Compound  Case  Theory  Ga–Sb_LG distance (LG: leaving group) [Å]
the intermediate in the aqueous cleavage of the Ga-Sb bond of GaCl2(H2O)-SbH2 (a cluster model of GaSb) by water  3 further explicit waters, in pure water, hydrolysis; at this point: with the bond whole and no new group other than water on the metal  B3LYP-D4/C-PCM  2.653